According to r2SCAN meta-GGA, an In atom (bonded to 7 O; 2.80 Å from the defect) at interstitial H (charge +1; as a hydroxyl; nearest metals In at 2.3 Å, In at 2.5 Å, In at 2.8 Å, In at 2.8 Å and In at 2.8 Å) in amorphous In-Ga mixed oxide with a molar In-to-Ga ratio of 2:1 (remark: not checked against measurements; a learned potential made the glass; without the cell's charged background, about 0.2 eV higher per unit of positive charge; with the core hole its sign may differ) has an In 1s binding energy shift in the initial-state approximation, relative to the In mean in the pristine film of 0.37 eV and a defect-induced initial-state shift in the In 1s binding energy of the same atom of 0.15 eV.